Calculated properties

- the gas-phase dissociation PH(NH2)⁺ → P(NH2)⁺ + H: ωB97M-V//ωB97X-D3(BJ) (remark: not checked against measurements) ΔE of dissociation at 0 K 3.35 eV
- α-cristobalite SiO2(101) with 4.9 single silanols per nm², reaction O-Sn(NMe2)3* + H2O + H2O → O-Sn(NMe2)2(OH)* + HNMe2 + H2O (co-reactant's ligand exchange; following O-H* + Sn(NMe2)4 → O-Sn(NMe2)3* + HNMe2; the grafted Sn is bonded to one O of the surface), 1.63 nm² cell: ωB97M-V//r2SCAN+rVV10 (remark: r2SCAN+rVV10 missed its lab check on barriers) Ea (relative to the adsorbed state) 0.30 eV, ΔE‡ measured from the infinitely separated reactants -0.83 eV, reverse barrier from the adsorbed products 0.72 eV, overall energy barrier including desorption (largest rise from any state to a later one) 1.39 eV
- Ru(0001)-p(2×2)-O (θ = 1/4, hcp sites), C atom (bonded to 3 H and Si; C-Si 1.87 Å; one of 3 alike) of intact adsorbed SiMe4, coverage = 0.99/nm2: r2SCAN on r2SCAN+rVV10 geometries ground-state Bader charge of C -0.70 e, initial-state ΔBE(C 1s) range across like atoms (max − min) 0.11 eV
- near-interface oxygen vacancy in a-Al2O3/a-InGa3Zn2O8, 2.0 Å into the amorphous Al2O3 from interface 1, total charge +1, reaction: H in the O vacancy → the vacancy + H on a nearby anion: r2SCAN + transition-state theory with a kT/h prefactor (remark: one path at one site in one model; not checked against measurements) log10(kf/s⁻¹) with zero-point energy correction at 125 °C -16.7, log10(kf/s⁻¹) with zero-point energy correction at 400 °C -4.4
- gaseous Ir(NO), name: nitrosyliridium: CCSD(T)//ωB97X-D3(BJ) (remark: not checked against measurements) vertical electron affinity EA_v 1.41 eV, electron affinity (adiabatic) 1.55 eV, anion vertical detachment energy 1.76 eV
- Ni(acac)2 adsorbed on Al/Ni-terminated NiAl(110) precovered with 7.3 CH3 per nm², 1.64 nm² cell, acac: acetylacetonate: r2SCAN+rVV10//rev-vdW-DF2 (remark: the same calculation in rev-vdW-DF2 missed its lab check on clean surfaces; it binds differently on the clean surface) coverage-induced change in adsorption energy from the clean surface (positive if weaker) 1.23 eV
- hydroxylated α-Al2O3(0001), with 15.3 bridging OH per nm², band of the O-H stretch of hydrogen-bonded OH bonded to two Al (2 modes per cell) at the reacting site before the step O-H* + MoCl5 → O-MoCl4* + HCl, 1.4 nm² cell: r2SCAN+rVV10 (remark: such values missed their lab check in r2SCAN+rVV10; rough for a hydrogen-bonded group) anharmonic vibrational frequency in the Morse approximation 3372 1/cm
- interstitial In in amorphous Ti37Al27C36, relaxed from the largest voids, site-averaged: PBEsol on r2SCAN geometries (remark: not checked against measurements; a learned potential made the glass) formation energy with μ_In = E(bulk In) 0.98 eV
- MeSH adsorbed on bare Ge(100), with buckled dimers (p(2×2)), coverage 0.78 per nm², intact: r2SCAN+rVV10 (remark: this method missed its lab check) energy of adsorption, negative when adsorption is favorable -1.11 eV
- Si(110):H, reaction H* + H* → H2(g) (recombinative desorption) at two top atoms that surface each other across a trough (Ge-H and Ge-H), A = 1.25 nm² per surface cell: rev-vdW-DF2//r2SCAN+rVV10 (remark: not checked against measurements) reaction energy ΔEr to the isolated products 1.59 eV, reaction energy, final state = products on the surface before desorption 1.57 eV, desorption energy of the volatile product 0.03 eV
- cubic zirconium nitride (Fm-3m), shear plane (001), shear direction [110], remaining stresses zero: r2SCAN stiffness of the softest long-wavelength acoustic mode at a shear strain of 24.5% 42.2 GPa
- low-density non-crystalline InGaZnO4 (mass density 5.24 g/cm³), O atom (neighbours Ga at 1.84 Å (which has 4 O), In at 2.11 Å (5 O), In at 2.12 Å (4 O); 2.98 Å from the defect) at an O vacancy (charge +2; the missing O was bonded to 2 In and 2 Zn; nearest metals Zn at 2.3 Å, In at 2.5 Å, Zn at 3.1 Å, Ga at 3.3 Å and In at 3.3 Å): r2SCAN (remark: not checked against measurements; a learned potential made the glass; without the cell's charged background, about 0.2 eV higher per unit of positive charge; with the core hole its sign may differ) initial-state chemical shift of the O 1s binding energy from its mean in the defect-free film 0.78 eV, ΔEB(O 1s, initial state) with respect to the same site in the defect-free cell 0.51 eV